Simulation summary

formula, space group, case, method, remark, result
alpha-quartz GeO2, P3121, "Si on Ge's site next to Y on Ge's site, charge 0, spin 1/2, about C1 symmetry, nucleus: Ge with 4 O at 1.73 to 1.80 Å, 1.8 Å from the atom with the most spin", r2SCAN on HSE06 geometries, "a lower, rearranged state exists; the isotropic part lacks core polarization", isotropic ⁷³Ge hyperfine constant 20.0 MHz; anisotropic ⁷³Ge hyperfine coupling constant b (A∥ = a + 2b) 0.45 MHz
amorphous InGaZnO_x (In/Ga/Zn molar ratio 1/1/2), -, "O atom (bonded to 2 Ga and 1 Zn; 3.12 Å from the defect) at interstitial H (charge -1; as H on metal; nearest metals Zn at 1.7 Å, Ga at 1.7 Å, Zn at 2.6 Å, Ga at 3.2 Å and In at 3.3 Å)", r²SCAN, "such values missed their lab check; a learned potential made the glass; usually not the lowest form at this charge; includes a lasting rearrangement of the glass; the sign means little, as η is near 1", C_Q (e²qQ/h) of ¹⁷O -3.03 MHz; electric field gradient asymmetry parameter 0.99
hexagonal Zr (zirconium), #194, "vacancy-mediated Fe diffusion, on Zr's site, paired with a vacancy of Zr", RPBE on r2SCAN geometries, the same calculation in r2SCAN missed its lab check on differences between solutes, diffusion activation energy at the equilibrium vacancy concentration 2.68 eV; diffusion activation energy at constant vacancy concentration 0.63 eV
Ge (germanium), -, "defect pair of a monovacancy and interstitial Li, net spin 2 μB at charge -1 and 1 μB at charge -2", r²SCAN, "the spin is unsure; depends on the cell's size; the carrier changes its orbital on the way; less sure for a partly filled level; from an extrapolated curve; such barriers missed their lab check, and real ones can be far lower", "height of the crossing point above the initial-state minimum in the configuration coordinate diagram, electron capture at q = -1 0.17 eV"
Cl-for-O substitution in amorphous In-Zn oxide with 1 In to every 5 Zn, -, -, HISS, "a learned potential made the glass; not checked against measurements; the sites that gave a value needn't be typical; some of the neutral vacancies are shallow in r2SCAN, and may ionise in a larger cell", "standard deviation over sites of the Fermi level, counted upwards from the conduction band minimum, at which the ion takes two electrons and parts into a neutral O vacancy and a distant ion (charge +1) 0.40 eV"
"dimerized (100) face of Si0.5Ge0.5, each dimer carrying OH on its silicon atom and H on its germanium atom, with the OH groups zigzagging from side to side along the row", -, "C atom (in C5H2F6O2; bonded to 3 F and C; one of 2 alike) of reacted hexafluoroacetylacetone (enol) (inserted into a surface Ge-Si bond), coverage 0.82 per nm²", PBEsol ΔSCF on r2SCAN+rVV10 geometries, "not checked against measurements; one random arrangement of the alloy; other products may be lower; less sure, as electrons probably drifted into a level that the hole pulls down", "C 1s core-level shift relative to C bonded to 3 F and C in gas-phase Hhfac, averaged over 2 such atoms -2.29 eV"
wet-chemical step in which aqueous OH⁻ breaks the Si-Br bond on post-halogen-etch silicon (modeled as the cluster Si(SiH3)3-Br), -, "4 further explicit waters, etchant at 1 mol/L, direct path with no adduct", LC-ωPBE-D3(BJ)/SMD//B3LYP-D4, "this method missed its lab check; the change with temperature is unreliable; rough, as its top isn't a saddle", common logarithm of the transition-state theory (TST) rate per bond per second in 1 molar etchant at 80 °C 6.4
(0001)-oriented α-Al2O3 with its surface hydroxylated to 15.3 bridging OH per nm², -, "Ga atom (in Cl3Ga; bonded to 3 Cl, and to O of the surface; one of 2 alike) of reacted Ga2Cl6 (split into 2 × Cl3Ga (on O)), coverage 0.73 per nm²", HSE06 ΔSCF on r2SCAN+rVV10 geometries, "its lab check passed, but had no case like this; its calibration, in a metal, may not carry over; other products may be lower", "EB(Ga 2p3/2) (adsorbate-free surface E_vac = 0, calibrated to one experimental line) 1122.85 eV"
orthorhombic HfO2 (hafnia), #29, "defect pair of O-site C and Hf-site Mg, charge +4, at a 4-fold site of O, C1 symmetry, local vibrational mode: the highest of 4, mainly a stretch of O-C", HSE06 at r2SCAN's lattice, "its lab check passed, but had no case like this", harmonic vibrational wavenumber 1538 cm⁻¹
β-Si3N4(0001) with 6.0 OH and 6.0 NH per nm², -, "N atom (in C16H40N4Ta, which has no bond to the surface; bonded to 2 C and Ta; one of 2 alike) of reacted Ta(NtBu)(NEt2)3 (turned into C16H40N4Ta (with H from the slab, with no bond to the surface)), coverage 0.67 per nm²", r2SCAN+rVV10, "the surface is metastable, as it has a lower form; other products may be lower", r(N-C) 1.47 Å; r(N-Ta) 1.99 Å; height above the topmost non-hydrogen atom of the adsorbate-free surface 4.1 Å
AlN (aluminum nitride), -, "defect pair of Al-site B and the Al vacancy, charge -1, spin 1, about C1 symmetry", HSE06, -, total aluminum spin population 0.01 electrons; total boron spin population -0.01 electrons; total nitrogen spin population 2.00 electrons
"fluorinated MgO(111), with 13.1 F per nm²", -, "reaction Mg* + 2 F* + HCl(g) → Mg vacancy + MgFCl(g) + HF(g) at a top Mg atom (originally bonded to 3 O and 3 F), 1.22 nm² cell", rev-vdW-DF2//r2SCAN+rVV10, r2SCAN+rVV10 missed its lab check on which materials etch, total reaction energy per atom removed 6.15 eV
the aqueous cleavage of the Mo-O bond of MoO2(OH)-OMoO2OH (a cluster model of MoO3) by water, -, "no further explicit waters, etchant at 1 mol/L, hydrolysis", B3LYP-D4/C-PCM, "this method missed its lab check; the metal has fewer neighbors than in many solids, so may react far more easily than its film; the metal may hold too few waters; ωB97M-V's barriers on metals are below measured ones; forms with a further bridge, which can be much lower, were left out", free-energy increase ΔG at 25 °C between the two states identified by ωB97M-V as setting the barrier 41.1 kJ mol⁻¹
a regular O atom near the interface of SiO2 on 4H-SiC(1-100), -, "1.3 Å into the amorphous SiO2 from interface 2, total charge +1, reaction: H in a bond of the channel → H on the interface's O", HSE06, one path at one site in one model; the bonds that change differ from those named; not checked against measurements, energy barrier from the initial state to the transition state 0.93 eV; activation energy of the reverse reaction 1.74 eV; energy of the final state relative to the initial state -0.80 eV
bare Mo(110) surface, -, "band of the antisymmetric deformation of CH3 bonded to Mo and Si (mixed with the umbrella of CH3 bonded to Mo and Si; the lower in wavenumber of 2 such; 2 modes per cell) at the reacting site before the step F* + SiMe3* → SiMe3F (earlier: SiMe3F dissociates at its bond to F), 1.1 nm² cell", r2SCAN+rVV10, such values missed their lab check in r2SCAN+rVV10, harmonic vibrational frequency (intensity-weighted average) 1308 cm⁻¹; harmonic band position after H → D exchange 946 cm⁻¹
a-Ga-Zn-O (cation ratio Ga:Zn = 5:1), -, "O atom (bonded to 3 Ga at 1.81 to 1.96 Å), defect-free, quenched sample 6", r²SCAN, such values missed their lab check; a learned potential made the glass, C_Q (e²qQ/h) of ¹⁷O 4.44 MHz; electric field gradient asymmetry parameter 0.84
reaction Ru(hfac)2(CO)2* + O* → Ru(hfac)2(CO)* + CO2* on Ru(0001) precovered with 5.0 O per nm², -, "1.59 nm² cell, hfac: hexafluoroacetylacetonate", harmonic transition-state theory on RPBE//rev-vdW-DF2, "the barrier may be too high, as the path starts above the reactants' lowest state; a lower path, on which other bonds change too, may exist; may be too fast, as any rise to the separated fragments isn't counted", "lg(kf/s⁻¹) at 200 °C, site-normalised, unit coverages -6.9; lg(kf/s⁻¹) at 300 °C, site-normalised, unit coverages -3.5; lg(kf/s⁻¹) at 400 °C, site-normalised, unit coverages -1.0"
InAs (indium arsenide), -, "In-site Cd, charge -1", PBEsol, -, radial distance R of the 4 nearest As atoms from Cd 2.62 Å
(101)-oriented alpha-cristobalite SiO2 with 4.9 Q3 Si-OH surface sites per nm², -, "band of the antisymmetric Si-O stretch of O bonded to La and two Si (mixed with the Si-O stretch of O bonded to La and Si; one mode per cell) at the reacting site before the step La-O-H* + Hf(NMe2)4 → La-O-Hf(NMe2)3* + HNMe2 (earlier: LaCp3 binds at O-H and loses Cp as CpH, then H2O replaces the grafted group's Cp with OH, releasing CpH (twice)), 1.6 nm² cell", rev-vdW-DF2, "such values missed their lab check in r2SCAN+rVV10; other bonds also changed, which the equation doesn't show", ω_harm 1012 cm⁻¹
parallel bilayer of GaSe-type AlSe in AbbA BccB stacking, -, "sites lettered from the bottom, anions in capitals", r2SCAN+rVV10, not checked against measurements, potential step ΔV (upper minus lower vacuum) 2.0 mV; atom-averaged electrostatic potential of the upper layer minus that of the lower layer 0.8 mV; interlayer electron transfer (bottom to top) 0.15 ×10¹² cm⁻²
"aqueous conversion of [VO(C3H2O4)(H2O)3] (distorted octahedral, doublet, ligand bound by 2 carboxyl O) to [VO(C3H2O4)(H2O)2] (square pyramidal, doublet, ligand bound by 2 carboxyl O)", -, "balanced by liquid water; ligand, in any protonation state: malonate", r2SCAN-D4/SMD//B3LYP-D4 with no outer waters, not checked against measurements, Gibbs energy change under standard-state conditions at 25 °C 3.0 kJ mol⁻¹
Ti, P63/mmc, "He migration by the interstitial mechanism, in the fastest direction, along [001]", r2SCAN+rVV10 + harmonic transition-state theory on rescaled r2SCAN geometries and vibrations, not checked against measurements, common logarithm of the diffusion constant in m² s⁻¹ at 100 °C -9.9; common logarithm of the diffusion constant in m² s⁻¹ at 400 °C -7.8; common logarithm of the diffusion constant in m² s⁻¹ at 800 °C -6.8; Arrhenius activation energy Ea of diffusion at 400 °C 0.34 eV; log10 of the diffusion pre-exponential factor D0 (m²/s) at 400 °C -5.2
"Te-substituted Si3Ge (P-4m2, 3.12% of Ge atoms replaced, dopant density 3.8×10²⁰ cm⁻³)", -, "ordered alloy, periodic array of neutral dopants, at the undoped r2SCAN lattice, no spin-orbit coupling", r²SCAN, the same calculation in HSE06 missed its lab check, c-axis optical effective mass of the undoped host at the same electron density in the rigid-band approximation 0.426 m₀; rigid-band optical mass m*_opt perpendicular to c of the undoped crystal at matched electron density 0.453 m₀
"Si(100)-(2×1), with one F on each dimer atom", -, "C atom (bonded to 2 H, C and Al; one of 3 alike) of intact adsorbed AlEt3, coverage 0.85 per nm²", r2SCAN ΔSCF on r2SCAN+rVV10 geometries, "not checked against measurements; at best metastable, as a reacted form is lower", "C 1s core-level shift vs. C bonded to 2 H, C and Al in gas-phase Al(C2H5)3 -1.09 eV; initial-state C 1s CLS referenced to C bonded to 2 H, C and Al in AlEt3 vapor -0.01 eV; final-state relaxation contribution to the C 1s XPS shift relative to C bonded to 2 H, C and Al in the gas-phase AlEt3 molecule -1.08 eV"
InGaZnO4 in a low-density amorphous state at 4.75 g/cm³, -, "O atom (neighbours Zn at 2.01 Å (which has 4 O), Zn at 2.02 Å (4 O), In at 2.09 Å (6 O), In at 2.57 Å (6 O)), defect-free, quenched sample 7, 1 eV broadening, energy scale calibrated to ZnO's measured peak", r2SCAN with half a core hole, such values missed their lab check; a learned potential made the glass, photon energy at which the O K-edge absorption cross section first reaches 0.25 Mb 531.27 eV; center of mass of the O K-edge XAS spectrum between 528 and 548 eV 538.21 eV; energy of the 1st of 3 peaks in the oxygen K-edge X-ray absorption spectrum 535.2 eV; O K-edge XAS peak position (peak 2 of 3) 537.0 eV; O K-edge absorption peak energy (3rd of 3 peaks) 541.3 eV
SiH2I2* → SiHI2* + H* step on Si-terminated Mo3Si(110) at a N(CH3)2 precoverage of 3.7 nm⁻², -, 1.35 nm² cell, r2SCAN+rVV10//rev-vdW-DF2, "not checked against measurements; the layer rearranges into a higher form than its reference, and a lower one may exist; the search may have missed a lower arrangement of the layer", reaction energy for separately adsorbed reactants and products 0.01 eV
"Si/Ce co-substituted Pca2₁ Hf0.5Zr0.5O2 (Si on 6.25% of cation sites, Ce on 6.25% of cation sites)", -, "stress-free, one quasi-random Hf14Zr14Si2Ce2O64 cell, single domain, axis 1 the long one and 3 along the polarization as counted from fluorite", r2SCAN+rVV10, not checked against measurements, "piezoelectric strain coefficient d33 -4.5 pm/V; piezoelectric strain coefficient d31 -2.4 pm/V; piezoelectric strain coefficient d32 -4.1 pm/V; piezoelectric strain coefficient d15 -3.7 pm/V; piezoelectric strain coefficient d24 10.9 pm/V; thin-film piezoelectric coefficient d33,f along c, substrate-clamped -6.55 pm/V"
a shorted capacitor of polar (Pca21) Hf0.5Zr0.5O2 (001) between RuAl(110) electrodes, -, "8 cation planes thick, ordered alloy, CsCl-type RuAl strained to fit the film, abrupt single-domain model, polarization counted from cubic fluorite, with 1/2 O added for each outermost cation at its top interface, polarized away from the top interface, planes counted from the interface that the polarization points away from", r2SCAN+rVV10, not checked against measurements, cation ⟨q_Bader⟩ in cation layer 7 2.66 e; cation ⟨q_Bader⟩ in cation layer 8 2.34 e
all-amorphous HfO2-on-Al2O3 stack, -, O atom (bonded to 4 Hf at 2.11 to 2.59 Å; 4.5 Å from the defect's centre; 3.4 Å into the amorphous HfO2 from the other interface) at an O vacancy (charge +1; spin moment 1 μB; 4.1 Å into the amorphous HfO2 from the interface) in a stack, HSE06, one small model of the interface; includes a wider rearrangement of the stack, q_IAO(O) in the ground state -0.80 e
a-In-Zn-O (cation ratio In:Zn = 1:1), -, "In atom (bonded to 5 O at 2.06 to 2.33 Å), defect-free, quenched sample 7", HSE06 on r2SCAN geometries, "such values missed their lab check, which had only other elements; a learned potential made the glass; the sign means little, as η is near 1", nuclear quadrupole interaction constant C_Q(¹¹⁵In) -174 MHz
reaction Co(tmeda)* + O* → Co(CH3N(CH3)CH2CHN(CH3)CH3)* + OH* on Co(0001), -, tmeda: tetramethylethylenediamine, optB88-vdW//rev-vdW-DF2, the same calculation in rev-vdW-DF2 missed its lab check, activation barrier from reactants adsorbed at infinite separation 1.87 eV
a 3-atom Sb cluster on Rh(111), -, lowest heaped or upright form, PBEsol, -, shortest Sb-Sb internuclear distance in the cluster 2.76 Å; d_min to surface Rh 2.56 Å; overall charge state of the cluster from Bader charge analysis 0.74 e; net spin magnetisation of the cluster by Hirshfeld partitioning 0.0 μB; cluster–substrate binding energy excluding the relaxation of the detached cluster (positive = bound) 6.34 eV